monoclinic As2Se3 (P21/c), C on Se's site, on the 4e site with 2 As neighbours at a mean 2.41 Å / r2SCAN+rVV10 / shortest C–Se bond length, q = 0: 1.96 angstrom / C displacement from the ideal lattice site, charge state 0: 2.02 angstrom / shortest C–As bond length, q = -2: 1.88 angstrom / C displacement from the ideal lattice site, charge state -2: 1.20 angstrom
2H-MoSe₂, carbon substituting for molybdenum (CMo) / HSE06 / shortest C–Se bond length, q = -2: 1.97 angstrom / C displacement from the ideal lattice site, charge state -2: 0.82 angstrom
substrate-free 1L-InSe with one adsorbed C atom / HSE06 (remark: the same atoms are lower as another defect; such sites, shapes and spins missed their lab check) / nearest-neighbor C–Se distance in charge state -1: 1.89 angstrom / Bader net charge on carbon in charge state -1: -0.82 e